Computed values

Q: What does r2SCAN+rVV10 give for substitutional C at the S site in a freestanding 2H-WS2 monolayer under a tensile biaxial strain of 2% (remark: such values missed their lab check)?
A: The transition level ε(0/1-) measured from the VBM is 1.13 eV, the transition level ε(0/1-) measured down from the CBM is 0.34 eV and the (0/-1) transition level referenced to vacuum is -4.69 eV.

Task: estimate the r2SCAN+rVV10 with HSE06 band edges result for Co at an interstitial site (Co_i) in wurtzite cadmium sulphide (remark: a lower state may be missing; less sure for a partly filled d or f shell).
Answer: transition level ε(2+/1+) measured from the VBM 0.84 eV and transition level ε(2+/1+) measured down from the CBM 1.39 eV

Task: estimate the DFT-r2SCAN result for substitutional As on the O site (As_O) in monoclinic zirconium dioxide (P21/c) (in its lowest form at each charge) (remark: not checked against measurements).
Answer: transition level ε(1+/1-) measured from the VBM 2.72 eV, pressure coefficient of ε(+1/-1) − E_V -32 meV/GPa and pressure coefficient of the energy separation from the (+1/-1) level up to the CBM 32 meV/GPa

Task: estimate the DFT-HSE06 result for the N-Cu pair (N_O–Cu_i) in sapphire (aluminum oxide) (in its lowest form at each charge) (remark: not checked against measurements).
Answer: transition level ε(2+/1+) measured from the VBM 1.60 eV, pressure coefficient of ε(+2/+1) − E_V -7 meV/GPa and pressure coefficient of the energy separation from the (+2/+1) level up to the CBM 59 meV/GPa

Q: What does DFT-HSE06 give for substitutional vanadium on the Ta site in B-tantala (remark: less sure for a partly filled d or f shell; the carriers may be the host's own; a charge may not be stable; the host's gap is unsure; this method missed its lab check)?
A: The transition level ε(2+/0) measured from the VBM is 1.14 eV and the transition level ε(2+/0) measured down from the CBM is 3.62 eV.

Task: estimate the rev-vdW-DF2 result for In adatom on free-standing monolayer InSe (remark: a shallow level, mostly set by the cell's size; depends on the cell's size; such values missed their lab check).
Answer: transition level ε(1+/0) measured from the VBM 1.12 eV, transition level ε(1+/0) measured down from the CBM 0.34 eV and (+1/0) transition level referenced to vacuum -5.03 eV

Q: What does r2SCAN with HSE06 band edges give for Mo at an interstitial site (Mo_i) in cubic indium(III) oxide (remark: a lower state may be missing; less sure for a partly filled d or f shell; an unsure finite-size correction; the host's gap may be too narrow)?
A: The transition level ε(5+/4+) measured from the VBM is 1.06 eV, the transition level ε(5+/4+) measured down from the CBM is 1.54 eV, the transition level ε(4+/3+) measured from the VBM is 1.43 eV and the transition level ε(4+/3+) measured down from the CBM is 1.17 eV.

Task: estimate the DD-r2SCAN result for a vacancy of O in HfO2 (Pca21) (in its lowest form at each charge) (remark: its two charges lie on unlike sites or axes; not checked against measurements).
Answer: transition level ε(1+/0) measured from the VBM 4.35 eV, pressure coefficient of ε(+1/0) − E_V -6 meV/GPa and pressure coefficient of the energy separation from the (+1/0) level up to the CBM 17 meV/GPa

Task: estimate the DD-r2SCAN result for the C-N pair (C_O–N_O) in HfZrO4 (HZO) (Pc) (an ordered alloy, in its lowest form at each charge) (remark: not checked against measurements).
Answer: transition level ε(1+/0) measured from the VBM 3.91 eV, pressure coefficient of ε(+1/0) − E_V -14 meV/GPa and pressure coefficient of the energy separation from the (+1/0) level up to the CBM 27 meV/GPa

Task: estimate the G₀W₀@r2SCAN + r2SCAN relaxation energies result for substitutional Mg on the C site (Mg_C) in 4H-silicon carbide (P63mc) (on the 2a site with 4 Si neighbours at a mean 1.89 Å) (remark: an unsure finite-size correction; the host's gap may be too narrow; not converged with the cell's size; not checked against measurements).
Answer: transition level ε(4+/3+) measured from the VBM 0.81 eV

Q: What does r2SCAN+rVV10+SOC give for Y adatom on free-standing monolayer 2H-MoS2 (remark: such values missed their lab check)?
A: The transition level ε(2+/1+) measured from the VBM is 0.19 eV, the transition level ε(2+/1+) measured down from the CBM is 1.54 eV and the (+2/+1) transition level referenced to vacuum is -5.93 eV.

Task: estimate the DFT-HSE06 result for Si_Se in free-standing monolayer 2H-WSe2 (remark: such values missed their lab check).
Answer: transition level ε(0/1-) measured from the VBM 1.04 eV, transition level ε(0/1-) measured down from the CBM 1.03 eV, (0/-1) transition level referenced to vacuum -4.43 eV, transition level ε(1-/2-) measured from the VBM 2.43 eV, transition level ε(1-/2-) measured down from the CBM -0.35 eV and (-1/-2) transition level referenced to vacuum -3.05 eV

Task: estimate the r2SCAN+rVV10 result for S on Sn's site in free-standing monolayer 1T-SnS2 (remark: such values missed their lab check).
Answer: transition level ε(0/1-) measured from the VBM 2.04 eV, transition level ε(0/1-) measured down from the CBM -0.08 eV, (0/-1) transition level referenced to vacuum -5.08 eV, transition level ε(1-/2-) measured from the VBM 2.56 eV, transition level ε(1-/2-) measured down from the CBM -0.61 eV and (-1/-2) transition level referenced to vacuum -4.55 eV

Task: estimate the r2SCAN with HSE06 band edges result for Ru at an interstitial site (Ru_i) in hafnon (hafnium orthosilicate) (remark: a lower state may be missing; less sure for a partly filled d or f shell; an unsure finite-size correction; the host's gap may be too narrow).
Answer: transition level ε(4+/3+) measured from the VBM 0.60 eV, transition level ε(4+/3+) measured down from the CBM 6.64 eV, transition level ε(3+/2+) measured from the VBM 1.74 eV and transition level ε(3+/2+) measured down from the CBM 5.51 eV

Task: estimate the DD-r2SCAN result for Cu at an interstitial site (Cu_i) in Si (silicon) (net spin 0 μB at charge +1 and 1 μB at charge 0).
Answer: transition level ε(1+/0) measured from the VBM 0.96 eV and transition level ε(1+/0) measured down from the CBM 0.19 eV
Experiment gives Si (Fd-3m) a defect level below the conduction band of 0.15 eV (for Cu, donor, interstitial Cu).

Q: What does DFT-HSE06 give for interstitial Ar in ZnInGaO4 (R3m) (remark: the carriers may be the host's own; a lower state may be missing; the host's gap may be too narrow; this method missed its lab check)?
A: The transition level ε(2+/0) measured from the VBM is 2.01 eV and the transition level ε(2+/0) measured down from the CBM is 1.02 eV.